First-principles data

| crystal | space group | case | theory | remark | result |
|---|---|---|---|---|---|
| a-InGaZnO (In:Ga:Zn = 10:1:1) | - | O atom (bonded to 2 In and 1 Zn; to 3 In and 1 Zn without the defect; 3.59 Å from the defect) at interstitial H (charge -1; as a hydroxyl; nearest metals In at 2.5 Å, In at 2.6 Å, In at 2.7 Å, In at 2.7 Å and In at 3.0 Å) | LAK on r2SCAN geometries | such values missed their lab check; a learned potential made the glass; it may ionize in a larger cell; metals trap two of the electrons, and in HSE06 such forms are almost never as stable as charge +1; includes a lasting rearrangement of the glass | electric quadrupole coupling constant C_Q of the O-17 nucleus 1.67 MHz |
| Si–N bond cleavage by aqueous HF2⁻ in the silicon nitride cluster model Si(NH2)3-NH2 | - | 6 further explicit waters, etchant at 1 mol/L, associative path | r2SCAN-D4/SMD//B3LYP-D4 | this method missed its lab check | Gibbs free energy of association of the separated reactants into the reactant complex at 25 °C -7.3 kJ mol⁻¹; relative Gibbs energy of TS1 (Si-F formation, 25 °C, separated reactants taken as zero) 14.2 kJ mol⁻¹; ΔG(separated reactants → intermediate adduct) at 25 °C -38.5 kJ mol⁻¹; ΔG‡(TS2) with respect to the separated reactants for Si–N bond scission at 25 °C -12.1 kJ mol⁻¹; Gibbs free energy of the product complex relative to the separated reactants at 25 °C -57.0 kJ mol⁻¹ |
| Si3Ge (P-4m2) with C on 1.56% of the Ge sites (1.9×10²⁰ cm⁻³) | - | ordered alloy, periodic array of neutral dopants, at the undoped r2SCAN lattice, no spin-orbit coupling | TASK on r2SCAN geometries | not checked against measurements | ratio of free-carrier concentration in the host bands to dopant concentration 0.00 |
| hydroxylated α-Al2O3(0001), with 15.3 bridging OH per nm² | - | band of the umbrella of CH3 bonded to Si (3 modes per cell) at the reacting site before the step O-SiMe3* + AlMe3 → O-AlMe2* + SiMe4 (earlier: SiMe3(NMe2) binds at O-H and loses NMe2 as HNMe2), 1.4 nm² cell | r2SCAN+rVV10 | such values missed their lab check in r2SCAN+rVV10 | intensity-weighted mean harmonic frequency 1245 cm-1; harmonic wavenumber with deuterium substituted for hydrogen 992 cm-1 |
| diamond-cubic Ge | - | substitutional Bi complexed with substitutional C, at the measured lattice, charge 0, spin 1/2, about C3v symmetry, nucleus: Ge with 3 Ge at 2.43 Å and 1 Bi at 2.72 Å, 4.47 Å from the atom with the most spin, mean of 3 alike | PBEsol on HSE06 geometries | - | N↑ − N↓ in the atom's Voronoi cell 0.059 electrons |
| InAs (F-43m) with Sb replacing 3.12% of the As atoms (5.6×10²⁰ cm⁻³) | - | periodic array of neutral dopants, at the undoped r2SCAN+rVV10 lattice, no spin-orbit coupling | TASK on r2SCAN geometries | the same calculation in HSE06 missed its lab check | calculated doping-induced band gap change between the host-like band edges 0.004 eV |
| 4H-SiC | P6_3mc, hexagonal | Sc atom occupying a Si lattice site complexed with a C self-interstitial, 4H polytype, charge -2, spin 1/2, on the quasi-cubic site of Si, about Cs symmetry, nucleus: C with 4 Si at 1.87 to 1.90 Å, 3.04 Å from the atom with the most spin, mean of 2 alike | HSE06 | - | smallest-magnitude principal component of the carbon-13 HFC tensor 18.6 MHz; middle principal component of the carbon-13 HFC tensor (ordered by magnitude) 18.7 MHz; largest-magnitude principal value of the ¹³C hyperfine tensor 22.0 MHz; core contribution to A_iso(¹³C) -0.46 MHz |
| elementary step HCOOH(ads) → COOH(ads) + H(ads) on Mo(110) at a toluene precoverage of 1.1 nm⁻² | - | 1.75 nm² cell | rev-vdW-DF2 | this method missed its lab check on clean surfaces' barriers; the barrier may be too high, as the path starts above the reactants' lowest state; any barrier to entering the layer is left out | saddle-point energy with respect to the gaseous reactant -1.32 eV |
| Ge vacancy near the SiO2/strained Si0.75Ge0.25(110) interface (in-plane lattice parameter of Si) | - | 6.8 Å into the Si0.75Ge0.25 from interface 1, at a site bonded to 1 Ge + 3 Si, Fermi level at the VBM of Si0.75Ge0.25, against Ge | HSE06 | one site in one model; the defect moves or rebonds away from this site; not checked against measurements | formation energy for a defect charge of -3 5.99 eV |
| amorphous In-Ga-Zn oxide (In:Ga:Zn = 2:3:1) | - | O atom (bonded to 1 In, 1 Ga and 2 Zn; 3.85 Å from the defect) at interstitial H (charge -1; as a hydroxyl; nearest metals Ga at 2.1 Å, Ga at 2.3 Å, In at 2.4 Å, Zn at 2.7 Å and Zn at 3.2 Å) | HSE06 on r2SCAN geometries | such values missed their lab check; a learned potential made the glass; the structure isn't a minimum in HSE06; metals trap two of the electrons, and in HSE06 such forms are almost never as stable as charge +1 | electric quadrupole coupling constant C_Q of the O-17 nucleus -4.91 MHz |
| amorphous In-Ga-Zn oxide (In:Ga:Zn = 4:2:3) | - | In atom (with a share of the trapped electrons; neighbours O at 2.13, 2.20, 2.20 and 2.52 Å; nearest metal In at 2.96 Å; 4.1 Å from the defect) at an O vacancy holding one H (charge -1; as H on metal; the missing O was bonded to 1 In, 1 Ga and 1 Zn; nearest metals Ga at 1.8 Å, Zn at 2.5 Å, In at 2.6 Å, Zn at 3.0 Å and In at 3.5 Å) | r2SCAN ΔSCF | not checked against measurements; a learned potential made the glass; it may ionize in a larger cell; metals trap two of the electrons, and in HSE06 such forms are almost never as stable as charge +1; without the cell's charged background, about 0.2 eV higher per unit of positive charge | In 3d binding energy relative to the average for indium in the defect-free film -0.61 eV |
| α-cristobalite SiO2(101) with 4.9 single silanols per nm² | - | band of the Si-O stretch of OH bonded to Si (mixed with the bend of OH bonded to Si; motion of the slab's own bonds; the lower in wavenumber of 2 such; 2 modes per cell) at the reacting site before the step O-SiMe3* + SiH2Cl2 → O-SiH2Cl* + SiMe3Cl (earlier: SiMe3(NMe2) binds at O-H and loses NMe2 as HNMe2), 1.6 nm² cell | PBEsol | not checked against measurements; rough, from few k-points | I_IR per cell (in-plane, x + y) 300 km/mol |